Computed values

* non-crystalline SiCN hydrogenated to 39 at.% H (cell formula Si₃₆N₂₂C₂₈H₅₄), reaction Si-CH3 + H2 → Si-H + CH4 of one molecule with one Si-CH3 bond, in the TS for one 1.86 Å bond picked for low TS energy, with 3 N and 1 C on the attacked Si and 3 H and 1 Si on the leaving C, whose other bonds make 109°, 112° and 113° with the reacting bond: r2SCAN+rVV10 (remark: the glass is a bond-switching model; other bonds change too) QTAIM charge of the attacked Si center 3.01 e, Bader charge q(C) of the leaving atom -0.47 e, Bader charge on the attacking H atom of the molecule -0.51 e, QTAIM charge of the transferred H atom 0.12 e
* hydrogenated a-Si containing 10 atomic percent hydrogen (represented by H₁₂Si₁₀₈), reaction Si-H + H2 → Si-H + H2 of one molecule with one Si-H bond, at one 1.5 Å bond picked for a low product, with the attacked Si bonded to 1 H and 3 Si, and the leaving H to 1 Si, with the molecule beside it, before it reacts: r2SCAN+rVV10 (remark: a learned potential made the glass) QTAIM charge of the attacked Si center 0.59 e, Bader charge q(H) of the leaving atom -0.63 e, Bader charge on the attacking H atom of the molecule 0.00 e, QTAIM charge of the transferred H atom -0.01 e
* SiOCN (amorphous, 11 at% H, model formula Si₄₀O₄₀N₁₈C₁₀H₁₄), reaction Si-C + H2O → Si-OH + H-C of one molecule with one Si-C bond, at one 1.86 Å bond picked as typical, with the attacked Si bonded to 2 O, 1 N and 1 C, and the leaving C to 2 H and 2 Si at angles of 109°, 110° and 112° to the bond, at the transition state: r2SCAN+rVV10 (remark: the glass is a bond-switching model) QTAIM charge of the attacked Si center 3.16 e, Bader charge q(C) of the leaving atom -1.31 e, Bader charge q of the O from the incoming molecule -1.39 e, QTAIM charge of the transferred H atom 0.47 e
* amorphous SiC:H with a hydrogen content of 42 at.% (simulation cell Si₄₀C₄₄H₆₀), reaction Si-H + HF → Si-F + H2 of one molecule with one Si-H bond, at one 1.49 Å bond picked for a low transition state, with the attacked Si bonded to H at 1.49, C at 1.85, C at 1.93 and C at 1.97 Å, and the leaving H to 1 Si, at the transition state: r2SCAN+rVV10 (remark: the glass is a bond-switching model) QTAIM charge of the attacked Si center 2.71 e, Bader charge q(H) of the leaving atom -0.47 e, Bader charge q of the F from the incoming molecule -0.77 e, QTAIM charge of the transferred H atom 0.42 e
* hydrogen-free silicon oxycarbide glass with 9 atomic percent carbon (simulated as Si₄₂C₁₀O₆₄), reaction Si-O + HCl → Si-Cl + H-O of one molecule with one Si-O bond, at one 1.66 Å bond picked as typical, with the attacked Si bonded to 3 O and 1 C, and the leaving O to 2 Si at an angle of 129° to the bond, before the molecule comes: r2SCAN+rVV10 (remark: the glass is a bond-switching model) QTAIM charge of the attacked Si center 3.14 e, Bader charge q(O) of the leaving atom -1.63 e
* amorphous organosilicate dielectric (SiCOH) with a CH₂ bridge fraction of 0.25 (model composition Si₃₂C₁₆O₄₈H₃₂), reaction Si-O + H2O → Si-OH + H-O of one molecule with one Si-O bond, transition state for one 1.63 Å Si–O bond chosen for a low TS energy, attacked Si bonded to 4 O, leaving O bonded to 2 Si with a bond angle of 134°: r2SCAN+rVV10 (remark: the glass is a bond-switching model) QTAIM charge of the attacked Si center 3.26 e, Bader charge q(O) of the leaving atom -1.55 e, Bader charge q of the O from the incoming molecule -1.42 e, QTAIM charge of the transferred H atom 0.66 e
* porous low-k organosilicate glass (SiCOH) with two methyl groups per three Si atoms (simulated as Si₂₇C₁₈O₄₅H₅₄), reaction Si-O + HCl → Si-Cl + H-O of one molecule with one Si-O bond, one 1.63 Å bond screened for a low transition-state energy, first shell of attacked Si: 3 O and 1 C, of leaving O: 2 Si at 144° from the bond, molecule at the site but not yet reacted: r2SCAN+rVV10 (remark: the glass is a bond-switching model) QTAIM charge of the attacked Si center 3.16 e, Bader charge q(O) of the leaving atom -1.65 e, Bader charge q of the Cl from the incoming molecule -0.40 e, QTAIM charge of the transferred H atom 0.38 e
* hydrogenated amorphous silicon carbonitride (SiCN:H) with 21% H (modelled as Si46N32C26H28), reaction Si-C + NH3 → Si-NH2 + H-C of one molecule with one Si-C bond, at one 1.88 Å bond picked as typical, with the attacked Si bonded to 2 N and 2 C, and the leaving C to 1 H and 3 Si at angles of 109°, 114° and 116° to the bond, at the transition state: r2SCAN+rVV10 (remark: the glass is a bond-switching model) QTAIM charge of the attacked Si center 3.00 e, Bader charge q(C) of the leaving atom -1.77 e, Bader charge q of the N from the incoming molecule -1.52 e, QTAIM charge of the transferred H atom 0.38 e